crystal  system  method  remark  O K-edge onset energy relative to that of the same atom in the defect-free cell [eV]  O K-edge NEXAFS centroid shift referenced to the same atom without the defect [eV]
amorphous In-Ga-Zn oxide (In:Ga:Zn = 1:2:1)  O atom (neighbours Ga at 1.93 Å (which has 4 O), Ga at 2.02 Å (4 O), Zn at 2.07 Å (5 O), In at 2.30 Å (5 O); 2.9 Å from the defect) at an O vacancy (charge +2; the missing O was bonded to 2 Ga and 1 Zn; nearest metals Zn at 2.2 Å, Ga at 2.3 Å, Ga at 2.6 Å, Zn at 3.3 Å and Zn at 3.5 Å)  LAK with a full core hole on r2SCAN geometries  such values missed their lab check; a learned potential made the glass  -0.20  0.03
low-density amorphous InGaZnO4 (4.75 g/cm³)  O atom (neighbours Zn at 2.00 Å (which has 4 O), In at 2.03 Å (6 O), In at 2.09 Å (5 O); 3.78 Å from the defect) at an O vacancy (charge 0; the missing O was bonded to 3 In; nearest metals In at 1.9 Å, In at 2.1 Å, In at 2.4 Å, Ga at 3.3 Å and Ga at 3.6 Å)  r2SCAN with half a core hole  such values missed their lab check; a learned potential made the glass  -0.47  0.46